Task: estimate the r²SCAN result for Ca5Si3 (I4/mcm).
Answer: total magnetic moment per atom 0.00 μB per atom

Q: What does r²SCAN give for LaMgPbSb (lanthanum magnesium lead antimonide) (P4/nmm)?
A: The total magnetic moment per atom is 0.00 μB per atom.

Task: estimate the r²SCAN result for Tl3AsSe4 (I-43m).
Answer: total magnetic moment per atom 0.00 μB per atom

Q: What does r2SCAN+rVV10 give for InBO2 (Cmc21)?
A: The total magnetic moment per atom is 0.00 μB per atom.